Computed values

| crystal | system | method | spontaneous polarization (half the charge switched along c) [μC/cm²] |
|---|---|---|---|
| wurtzite GaN with Gd on 33.3% of the cation sites | (0001) film at -3% biaxial strain, one quasi-random Ga32Gd16N48 cell, uniform polarization reversal through the layered hexagonal structure | DFT (r2SCAN) | 121.6 |
| wurtzite AlN co-doped with Ga (12.5% of cation sites) and Y (12.5% of cation sites) | unstressed, one Al36Ga6Y6N48 SQS, uniform polarity inversion across the flat-layer hexagonal state | DFT (PBEsol) | 124.1 |